Simulation summary

According to r²SCAN, Pt substituting for Pd (site 1 of 4) in Pd13Al9 (P-3m1) (1 in 26) has a density of states within about 0.4 eV of the Fermi level of 0.297 states/eV per atom. At the r²SCAN+D3(BJ) level, Hf2MoN3 (P-6m2) shows a density of states within about 0.4 eV of the Fermi level of 0.517 states/eV per atom. At the HSE level, ordered W0.5Mo0.5Al5 (P312) shows a density of states within about 0.4 eV of the Fermi level of 0.144 states/eV per atom. According to GGA-PBEsol, SrAuIn2Ge (I4mm) has a density of states within about 0.4 eV of the Fermi level of 0.302 states/eV per atom.